Compound  Space group  Theory  Remark  Magnetic moment [Bohr magnetons per atom]
sodium orthostannate (Na4SnO4)  P-1  r2SCAN+rVV10  -  0.00
FeCo5Al4  P4/mmm  r²SCAN  -  0.56
Tl2Ho6C  Fm-3m  r²SCAN  4f moments left out; the magnetic order is undecided  0.10
Zn3TcZr4  Im-3m  r²SCAN  -  0.00
V6O11  P-1  r2SCAN+rVV10  -  0.47
Mn4CoCuS8  F-43m  r²SCAN  -  0.86
AlCo3  Fm-3m  r²SCAN  -  1.22
stannite-type SnHgCu2Te4  -  r2SCAN+rVV10  -  0.00
AgGaAl2As2Te2  P-4m2  HSE  -  0.00
Sn6La2Li  Cmmm  r²SCAN  -  0.00
MgCu2SiSe4  Pmn2_1  HSE06+D3  -  0.00
La5As4Br  I4/m  r2SCAN+rVV10  -  0.00
ThFe2Si2  I4/mmm  r2SCAN+rVV10  -  0.00
Li2BaMg(PO4)2  P-3  r²SCAN  -  0.00
Bi4O7  P-1  r2SCANh  -  0.00
magnesium hafnate (MgHfO3)  R3c  r²SCAN  -  0.00
Th2CN4  P-3m1  r²SCAN  -  0.00
P2Te2O9  Cc  HSE  -  0.00
GaAgSeS  Cc  HSE  -  0.00
aragonite-type europium(II) carbonate  -  r²SCAN  the magnetic order is undecided  1.40
CdPbGeAsP  P1  HSE  -  0.00
MoZnO2  C2/m  HSE  -  0.00
CuSi2P3  Cc  HSE  -  0.00
antiperovskite PbLa3C  -  r2SCAN+rVV10  -  0.00